Within r2SCAN meta-GGA, In3Au2Sr3 (space group No. 63) is found to have an interband imaginary permittivity ε″ at 0.5 eV of 73, an interband imaginary permittivity ε″ at 0.75 eV of 46, an interband imaginary permittivity ε″ at 1 eV of 29, an interband imaginary permittivity ε″ at 1.25 eV of 18, an interband imaginary permittivity ε″ at 1.5 eV of 15 and an interband imaginary permittivity ε″ at 2 eV of 15.

SnPd2SrP (space group No. 129) was studied in r2SCAN meta-GGA, where its interband imaginary permittivity ε″ at 0.5 eV equals 37, its interband imaginary permittivity ε″ at 0.75 eV equals 28, its interband imaginary permittivity ε″ at 1 eV equals 25, its interband imaginary permittivity ε″ at 1.25 eV equals 21, its interband imaginary permittivity ε″ at 1.5 eV equals 16 and its interband imaginary permittivity ε″ at 2 eV equals 9.7.

Within r2SCAN meta-GGA, LaMgPdCu (space group R3m) is found to have an interband imaginary permittivity ε″ at 0.5 eV of 43, an interband imaginary permittivity ε″ at 0.75 eV of 30, an interband imaginary permittivity ε″ at 1 eV of 27, an interband imaginary permittivity ε″ at 1.25 eV of 23, an interband imaginary permittivity ε″ at 1.5 eV of 17 and an interband imaginary permittivity ε″ at 2 eV of 11.

Nb5W3 (space group P4/mmm) was studied in r2SCAN meta-GGA, where its interband imaginary permittivity ε″ at 0.5 eV equals 81, its interband imaginary permittivity ε″ at 0.75 eV equals 48, its interband imaginary permittivity ε″ at 1 eV equals 23, its interband imaginary permittivity ε″ at 1.25 eV equals 24, its interband imaginary permittivity ε″ at 1.5 eV equals 23 and its interband imaginary permittivity ε″ at 2 eV equals 24.

Eu4LiB3N6 (space group No. 229) was studied in r2SCAN meta-GGA, where its interband imaginary permittivity ε″ at 0.5 eV equals 14, its interband imaginary permittivity ε″ at 0.75 eV equals 9.9, its interband imaginary permittivity ε″ at 1 eV equals 6.9, its interband imaginary permittivity ε″ at 1.25 eV equals 5.9, its interband imaginary permittivity ε″ at 1.5 eV equals 5.0 and its interband imaginary permittivity ε″ at 2 eV equals 2.8.

Zr4C3 (space group No. 12) was studied in r2SCAN meta-GGA, where its interband imaginary permittivity ε″ at 0.5 eV equals 35, its interband imaginary permittivity ε″ at 0.75 eV equals 26, its interband imaginary permittivity ε″ at 1 eV equals 22, its interband imaginary permittivity ε″ at 1.25 eV equals 17, its interband imaginary permittivity ε″ at 1.5 eV equals 14 and its interband imaginary permittivity ε″ at 2 eV equals 14.

Within r2SCAN+rVV10, RhLa3Te2 (space group No. 139) is found to have an interband imaginary permittivity ε″ at 0.5 eV of 18, an interband imaginary permittivity ε″ at 0.75 eV of 9.7, an interband imaginary permittivity ε″ at 1 eV of 6.1, an interband imaginary permittivity ε″ at 1.25 eV of 1.7, an interband imaginary permittivity ε″ at 1.5 eV of 3.1 and an interband imaginary permittivity ε″ at 2 eV of 4.2.

Within r2SCAN meta-GGA, Cu10LaBa (space group No. 47) is found to have an interband imaginary permittivity ε″ at 0.5 eV of 105, an interband imaginary permittivity ε″ at 0.75 eV of 64, an interband imaginary permittivity ε″ at 1 eV of 35, an interband imaginary permittivity ε″ at 1.25 eV of 21, an interband imaginary permittivity ε″ at 1.5 eV of 14 and an interband imaginary permittivity ε″ at 2 eV of 9.3.

V15Ru (space group Pm-3m) was studied in r2SCAN meta-GGA, where its interband imaginary permittivity ε″ at 0.5 eV equals 56, its interband imaginary permittivity ε″ at 0.75 eV equals 24, its interband imaginary permittivity ε″ at 1 eV equals 21, its interband imaginary permittivity ε″ at 1.25 eV equals 20, its interband imaginary permittivity ε″ at 1.5 eV equals 23 and its interband imaginary permittivity ε″ at 2 eV equals 24.

Ag2Fr3Br7 (space group No. 139) was studied in r2SCAN+rVV10, where its interband imaginary permittivity ε″ at 0.5 eV equals 7.5, its interband imaginary permittivity ε″ at 0.75 eV equals 8.9, its interband imaginary permittivity ε″ at 1 eV equals 5.2, its interband imaginary permittivity ε″ at 1.25 eV equals 4.6, its interband imaginary permittivity ε″ at 1.5 eV equals 2.1 and its interband imaginary permittivity ε″ at 2 eV equals 1.2.

Within r2SCAN meta-GGA, Ni3SrAs2 (space group No. 12) is found to have an interband imaginary permittivity ε″ at 0.5 eV of 73, an interband imaginary permittivity ε″ at 0.75 eV of 48, an interband imaginary permittivity ε″ at 1 eV of 27, an interband imaginary permittivity ε″ at 1.25 eV of 18, an interband imaginary permittivity ε″ at 1.5 eV of 13 and an interband imaginary permittivity ε″ at 2 eV of 12.

GaSc2B2 (space group No. 65) was studied in r2SCAN meta-GGA, where its interband imaginary permittivity ε″ at 3 eV equals 14 and its interband imaginary permittivity ε″ at 5 eV equals 8.7.

VPd6Pt2 (space group Fmmm) was studied in r2SCAN meta-GGA, where its interband imaginary permittivity ε″ at 0.5 eV equals 103, its interband imaginary permittivity ε″ at 0.75 eV equals 88, its interband imaginary permittivity ε″ at 1 eV equals 93, its interband imaginary permittivity ε″ at 1.25 eV equals 68, its interband imaginary permittivity ε″ at 1.5 eV equals 51 and its interband imaginary permittivity ε″ at 2 eV equals 29.

Within r2SCAN meta-GGA, Pb2In2KRb (space group No. 99) is found to have an interband imaginary permittivity ε″ at 0.5 eV of 6.0, an interband imaginary permittivity ε″ at 0.75 eV of 5.6, an interband imaginary permittivity ε″ at 1 eV of 8.9, an interband imaginary permittivity ε″ at 1.25 eV of 18, an interband imaginary permittivity ε″ at 1.5 eV of 14 and an interband imaginary permittivity ε″ at 2 eV of 11.

Ga2PtRhCa (space group No. 129) was studied in r2SCAN meta-GGA, where its interband imaginary permittivity ε″ at 0.5 eV equals 66, its interband imaginary permittivity ε″ at 0.75 eV equals 45, its interband imaginary permittivity ε″ at 1 eV equals 26, its interband imaginary permittivity ε″ at 1.25 eV equals 24, its interband imaginary permittivity ε″ at 1.5 eV equals 28 and its interband imaginary permittivity ε″ at 2 eV equals 19.

Within r2SCAN+rVV10, TiS5 (space group No. 63) is found to have an interband imaginary permittivity ε″ at 0.5 eV of 16, an interband imaginary permittivity ε″ at 0.75 eV of 12, an interband imaginary permittivity ε″ at 1 eV of 12, an interband imaginary permittivity ε″ at 1.25 eV of 12, an interband imaginary permittivity ε″ at 1.5 eV of 14 and an interband imaginary permittivity ε″ at 2 eV of 10.